Formula & Case & Method & Remark & Restoring (binding) force on the ejecting fragment at 11.8 fs [eV/Å] & Restoring (binding) force on the ejecting fragment at 25.3 fs [eV/Å] & Restoring (binding) force on the ejecting fragment at 38.8 fs [eV/Å] & Restoring (binding) force on the ejecting fragment at 53.8 fs [eV/Å] & Restoring (binding) force on the ejecting fragment at 68.8 fs [eV/Å] & Restoring (binding) force on the ejecting fragment at 88.3 fs [eV/Å] \\
\hline
rearranged form of bare monoclinic HfO2(001), then modified (added HCl: 0.9 per nm²) & recoil ejection of Hf from the surface, kick along the outward normal to the Hf atom, which has 5 Hf-O and 1 Hf-Cl bonds to the surface and lies 1.97 Å below the highest atom, 1.06 nm² cell at 0 K, one trajectory after a recoil of 17.58 eV, the departing fragment being the kicked atoms with any ligands that hung on them, less any that have broken away & r²SCAN molecular dynamics & may be off, as the trajectory didn't conserve energy well & 5.38 & 4.63 & 3.23 & 2.11 & 6.16 & 3.83 \\